{"formula": "Ca6MgO7", "sg": "R-3, #148", "xc": "r²SCAN", "shear modulus [GPa]": 84, "Young's modulus [GPa]": 204}
{"formula": "Na2MnPt3", "sg": "R-3m, #166", "xc": "r²SCAN", "shear modulus [GPa]": 54, "Young's modulus [GPa]": 138}
{"formula": "Sr2PbO4", "sg": "Pbam, #55", "xc": "GGA-PBEsol", "shear modulus [GPa]": 48, "Young's modulus [GPa]": 124}
{"formula": "BeCo2Al6O12", "sg": "P-3m1, #164", "xc": "r2SCAN+U", "shear modulus [GPa]": 115, "Young's modulus [GPa]": 293}
{"formula": "CsHf3Ru3Ir8Sb2", "sg": "P4/mmm, #123", "xc": "r²SCAN", "shear modulus [GPa]": 63, "Young's modulus [GPa]": 157}
{"formula": "AlAsO4", "sg": "I41md", "xc": "r²SCAN", "shear modulus [GPa]": 152, "Young's modulus [GPa]": 375}
{"formula": "Hf4ReZn3", "sg": "Pmmm, #47", "xc": "GGA-PBEsol", "shear modulus [GPa]": 62, "Young's modulus [GPa]": 161}
{"formula": "Na2Ba3Bi2Zn2Zr2O7", "sg": "I4/mmm, #139", "xc": "r²SCAN", "shear modulus [GPa]": 32, "Young's modulus [GPa]": 84}
{"formula": "NaGaGeO4", "sg": "Pna21, #33", "xc": "r²SCAN", "shear modulus [GPa]": 27, "Young's modulus [GPa]": 68}
{"formula": "CaLaAl3O7", "sg": "P21, #4", "xc": "r²SCAN", "shear modulus [GPa]": 56, "Young's modulus [GPa]": 145}
{"formula": "MoZn4In7Sn4Sb15Br", "sg": "P1, #1", "xc": "r2SCAN+rVV10", "shear modulus [GPa]": 21, "Young's modulus [GPa]": 55}
{"formula": "Mn3Al2B", "sg": "P4132, #213", "xc": "r²SCAN", "shear modulus [GPa]": 87, "Young's modulus [GPa]": 195}
{"formula": "TeSeO4", "sg": "Ima2", "xc": "r²SCAN", "shear modulus [GPa]": 22, "Young's modulus [GPa]": 56}
{"formula": "Ce2Mo3O12", "sg": "C2/c, #15", "xc": "r²SCAN", "shear modulus [GPa]": 30, "Young's modulus [GPa]": 76}
{"formula": "Zr5Pb2B8", "sg": "P-6m2, #187", "xc": "r²SCAN", "shear modulus [GPa]": 97, "Young's modulus [GPa]": 227}
{"formula": "SrCa2Be2ZnSi3", "sg": "Cmcm, #63", "xc": "LDA", "shear modulus [GPa]": 50, "Young's modulus [GPa]": 120}